First-principles data

We ran r²SCAN+rVV10 on Hf3C2 (space group Fddd) and found that its elongation of the equilibrium shape is 1.01, its flatness of the equilibrium shape is 1.03, its share of the equilibrium shape on its main form of face is 53.4 %, its mean surface energy of the equilibrium shape is 2.47 J/m² and its formation energy of a 5 nm particle is -0.638 eV per atom. We ran r²SCAN on MgSn₂O₅ (space group Cmcm, #63) and found that its elongation of the equilibrium shape is 1.046, its flatness of the equilibrium shape is 1.44, its share of the equilibrium shape on its main form of face is 52 %, its mean surface energy of the equilibrium shape is 1.09 J/m², its formation energy of a 5 nm particle is -1.971 eV per atom and its sphericity of the equilibrium shape is 0.87. When La₃Zn₃Ga₂ (space group Cmcm, #63) is calculated with r²SCAN+rVV10, the elongation of the equilibrium shape is 1.08, the flatness of the equilibrium shape is 1.146, the mean surface energy of the equilibrium shape is 1.09 J/m², the formation energy of a 5 nm particle is -0.323 eV per atom and the sphericity of the equilibrium shape is 0.93. We ran r²SCAN on Y3Co (space group Pnma) and found that its elongation of the equilibrium shape is 1.09, its flatness of the equilibrium shape is 1.11, its share of the equilibrium shape on its main form of face is 23 %, its mean surface energy of the equilibrium shape is 1.06 J/m², its formation energy of a 5 nm particle is 0.189 eV per atom and its sphericity of the equilibrium shape is 0.96. When CoPt₈ (space group I4/mmm, #139) is calculated with r²SCAN, the elongation of the equilibrium shape is 1.05, the flatness of the equilibrium shape is 1, the share of the equilibrium shape on its main form of face is 57.1 %, the mean surface energy of the equilibrium shape is 1.84 J/m², the formation energy of a 5 nm particle is 0.142 eV per atom and the sphericity of the equilibrium shape is 0.93. When Y5Se6 (space group C2/m) is calculated with r²SCAN, the elongation of the equilibrium shape is 1, the flatness of the equilibrium shape is 1.01, the share of the equilibrium shape on its main form of face is 66 %, the mean surface energy of the equilibrium shape is 0.544 J/m², the formation energy of a 5 nm particle is -2.015 eV per atom and the sphericity of the equilibrium shape is 0.81. When SrMg2Pd (space group Cmcm) is calculated with r²SCAN, the elongation of the equilibrium shape is 1, the flatness of the equilibrium shape is 1.138, the share of the equilibrium shape on its main form of face is 26 %, the mean surface energy of the equilibrium shape is 0.72 J/m², the formation energy of a 5 nm particle is -0.304 eV per atom and the sphericity of the equilibrium shape is 0.95. We ran r²SCAN on Sc5HfN6 (space group C2/m) and found that its elongation of the equilibrium shape is 1, its flatness of the equilibrium shape is 1, its mean surface energy of the equilibrium shape is 1.46 J/m², its formation energy of a 5 nm particle is -2.042 eV per atom and its sphericity of the equilibrium shape is 0.81. When GdNiZn (space group P6̄2m, #189) is calculated with r²SCAN, the elongation of the equilibrium shape is 1, the flatness of the equilibrium shape is 1.032, the share of the equilibrium shape on its main form of face is 54 %, the mean surface energy of the equilibrium shape is 1.26 J/m², the formation energy of a 5 nm particle is -0.207 eV per atom and the sphericity of the equilibrium shape is 0.96. We ran r²SCAN on Sc₄TeS₂ (space group Cmcm, #63) and found that its elongation of the equilibrium shape is 1.17, its flatness of the equilibrium shape is 1.056, its share of the equilibrium shape on its main form of face is 57 %, its mean surface energy of the equilibrium shape is 0.79 J/m², its formation energy of a 5 nm particle is -1.449 eV per atom and its sphericity of the equilibrium shape is 0.88. We ran r²SCAN on DyNi₂Si₂ (space group I4/mmm, #139) and found that its elongation of the equilibrium shape is 1, its flatness of the equilibrium shape is 1.246, its mean surface energy of the equilibrium shape is 1.73 J/m², its formation energy of a 5 nm particle is -0.680 eV per atom and its sphericity of the equilibrium shape is 0.93. We ran r²SCAN on RaCa₂O₃ (space group P3̄m1, #164) and found that its elongation of the equilibrium shape is 1.125, its flatness of the equilibrium shape is 1, its share of the equilibrium shape on its main form of face is 80 %, its mean surface energy of the equilibrium shape is 0.41 J/m², its formation energy of a 5 nm particle is -2.804 eV per atom and its sphericity of the equilibrium shape is 0.86. When cubic spinel zinc indate is calculated with r²SCAN, the elongation of the equilibrium shape is 1, the flatness of the equilibrium shape is 1, the mean surface energy of the equilibrium shape is 1.27 J/m², the formation energy of a 5 nm particle is -1.629 eV per atom and the sphericity of the equilibrium shape is 0.946. We ran r²SCAN+rVV10 on CaMg8Ga4 (space group I4/mmm) and found that its elongation of the equilibrium shape is 1, its flatness of the equilibrium shape is 1.054, its share of the equilibrium shape on its main form of face is 25 %, its mean surface energy of the equilibrium shape is 0.86 J/m², its formation energy of a 5 nm particle is -0.031 eV per atom and its sphericity of the equilibrium shape is 0.97. When ZrSb (space group Cmcm, #63) is calculated with r²SCAN, the elongation of the equilibrium shape is 1.11, the flatness of the equilibrium shape is 1.115, the share of the equilibrium shape on its main form of face is 28 %, the mean surface energy of the equilibrium shape is 1.11 J/m², the formation energy of a 5 nm particle is -0.599 eV per atom and the sphericity of the equilibrium shape is 0.92. We ran r²SCAN+rVV10 on YbAu₂In₄ (space group P2₁/m, #11) and found that its elongation of the equilibrium shape is 1.03, its flatness of the equilibrium shape is 1.04, its share of the equilibrium shape on its main form of face is 16 %, its mean surface energy of the equilibrium shape is 0.977 J/m², its formation energy of a 5 nm particle is -0.318 eV per atom and its sphericity of the equilibrium shape is 0.95. When In2Si2O7 (space group C2/m) is calculated with r²SCAN+rVV10, the elongation of the equilibrium shape is 1.08, the flatness of the equilibrium shape is 1.23, the share of the equilibrium shape on its main form of face is 47 %, the mean surface energy of the equilibrium shape is 1.37 J/m², the formation energy of a 5 nm particle is -2.428 eV per atom and the sphericity of the equilibrium shape is 0.916. We ran r²SCAN+rVV10 on Y₆Al₃O (space group Cmc2₁, #36) and found that its elongation of the equilibrium shape is 1.02, its flatness of the equilibrium shape is 1.05, its share of the equilibrium shape on its main form of face is 19 %, its mean surface energy of the equilibrium shape is 1.218 J/m², its formation energy of a 5 nm particle is -0.628 eV per atom and its sphericity of the equilibrium shape is 0.97. We ran r²SCAN on Zr3NbC2N2 (space group R-3m) and found that its elongation of the equilibrium shape is 1, its flatness of the equilibrium shape is 1.03, its share of the equilibrium shape on its main form of face is 95 %, its mean surface energy of the equilibrium shape is 1.632 J/m², its formation energy of a 5 nm particle is -1.229 eV per atom and its sphericity of the equilibrium shape is 0.82. When Ge₅Te₆ (space group R3̄m, #166) is calculated with r²SCAN+rVV10, the elongation of the equilibrium shape is 1, the flatness of the equilibrium shape is 1.99, the share of the equilibrium shape on its main form of face is 48 %, the mean surface energy of the equilibrium shape is 0.28 J/m² and the formation energy of a 5 nm particle is 0.033 eV per atom. When UNiAs₂ (space group P4/nmm, #129) is calculated with r²SCAN, the elongation of the equilibrium shape is 1, the flatness of the equilibrium shape is 1.1, the mean surface energy of the equilibrium shape is 1.138 J/m², the formation energy of a 5 nm particle is -0.606 eV per atom and the sphericity of the equilibrium shape is 0.95. When Ca₂Pd₂In (space group C2/c, #15) is calculated with r²SCAN+rVV10, the elongation of the equilibrium shape is 1.07, the flatness of the equilibrium shape is 1.01, the share of the equilibrium shape on its main form of face is 17 %, the mean surface energy of the equilibrium shape is 1.09 J/m², the formation energy of a 5 nm particle is -0.558 eV per atom and the sphericity of the equilibrium shape is 0.96. When Ti3MoGa2 (space group Cmmm) is calculated with r²SCAN, the elongation of the equilibrium shape is 1.01, the flatness of the equilibrium shape is 1.224, the share of the equilibrium shape on its main form of face is 38 %, the mean surface energy of the equilibrium shape is 2.12 J/m², the formation energy of a 5 nm particle is -0.225 eV per atom and the sphericity of the equilibrium shape is 0.94. We ran r²SCAN on Sc₂W₃Ge₄ (space group Pnma, #62) and found that its elongation of the equilibrium shape is 1, its flatness of the equilibrium shape is 1.033, its share of the equilibrium shape on its main form of face is 21 %, its mean surface energy of the equilibrium shape is 1.65 J/m², its formation energy of a 5 nm particle is -0.166 eV per atom and its sphericity of the equilibrium shape is 0.96.